Simulation summary

K2PbZn2S4 [C2/m]
functional: HSE06 hybrid DFT
mean bond length between the K site and its 14 nearest neighbours: 3.628 Å